{"formula": "Pt(110) surface", "xc": "PBEsol", "d-band centre of top-layer Pt relative to the Fermi level [eV]": -2.26}